Task: estimate the r2SCAN result for the CsCl-type RuSi(110) surface (8.2 Å film).
Answer: γ_surf 1.73 J/m^2

Task: estimate the PBEsol result for the NiSbZn(110) surface in F-43m, cubic (4.1 Å film).
Answer: γ_surf 1.06 J/m^2

Task: estimate the PET-OMAD-S (machine-learned potential) result for the (100) surface of epsilon-Ag3Sn in Pmmn (4.9 Å film).
Answer: γ_surf 0.75 J/m^2

Task: estimate the PBEsol result for the (001) surface of MgCuAl2 in Cmcm (7.1 Å film).
Answer: γ_surf 1.58 J/m^2

Task: estimate the PBE result for the (10-11) surface of rhombohedral Bi in R-3m (11.3 Å film).
Answer: γ_surf 0.27 J/m^2
In the lab, Bi (phase not stated) shows a mean surface energy of 0.55 J/m² (523 K, approximate value).

Task: estimate the PBEsol result for the ordered CuHg0.5Zn0.5(110) surface in Pmmm, orthorhombic (8.6 Å film).
Answer: γ_surf 1.04 J/m^2

Q: What does PET-MAD-S 1.6 (machine-learned potential) give for the AgAu4(001) surface in C2/m, monoclinic (6.1 Å film)?
A: The γ_surf is 0.99 J/m^2.

Q: What does PBE give for the GeSiW(110) surface in Cmcm, orthorhombic (12.1 Å film)?
A: The γ_surf is 1.80 J/m^2.

Q: What does optB88-vdW give for the wurtzite OZn(10-10) surface (11.4 Å film)?
A: The γ_surf is 1.32 J/m^2.

Q: What does PET-OMat-S (machine-learned potential) give for the (010) surface of GeSiN2O in Cm (7.5 Å film)?
A: The γ_surf is 1.83 J/m^2.

Q: What does r²SCAN+rVV10 give for the Ga5W2(100) surface in P4/mbm, tetragonal (9.1 Å film) (remark: doubtful: it includes the strain energy of another functional's geometry)?
A: The γ_surf is 1.86 J/m^2.

Task: estimate the PBEsol+D3(BJ) result for the ordered Ga0.5Al0.5As(010) surface in Pmc21, orthorhombic (13.8 Å film) (remark: doubtful: it includes the strain energy of another functional's geometry).
Answer: γ_surf 0.97 J/m^2

Q: What does PBE give for the ordered Hf0.5Ti0.5Si2(110) surface in F222, orthorhombic (4.3 Å film)?
A: The γ_surf is 1.85 J/m^2.

Task: estimate the MACE-MPA-0 (machine-learned potential) result for the ordered Zr0.5Ti0.5N(11-20) surface in R-3m, rhombohedral (4.7 Å film).
Answer: γ_surf 2.59 J/m^2

Q: What does PBE give for the MoNTi(110) surface in I41md, tetragonal (5.9 Å film) (remark: doubtful: it includes the strain energy of another functional's geometry)?
A: The γ_surf is 2.65 J/m^2.

Q: What does PET-OMAD-S (machine-learned potential) give for the fcc Mg(001) surface (11.3 Å film)?
A: The γ_surf is 0.73 J/m^2.
When Mg (P63/mmc) is measured, the mean surface energy is 0.79 J/m².